Computed values

According to HISS, O interstitial near the amorphous La2O3/amorphous SiO2 interface (2.7 Å into the amorphous La2O3 from interface 1, bonded to 2 La + 1 O at charge 0, bonded to 3 La + 1 Si at charge -2) (remark: one site in one model; a metastable level in HSE06; includes a wider rearrangement of the stack; the defect moves or rebonds away from this site; not converged with the cell's size; the same calculation in HSE06 missed its lab check) has a transition level above valence band of amorphous La2O3 (-1/-2) of 1.72 eV. According to TASK, V_O near the a-La2O3/a-HfO2 interface (4.5 Å into the amorphous La2O3 from interface 2, at a site bonded to 4 La) (remark: one site in one model; not converged with the cell's size; a lower structure may be missing; the same calculation in HSE06 missed its lab check) has a transition level above valence band of amorphous La2O3 (+2/+1) of 2.73 eV.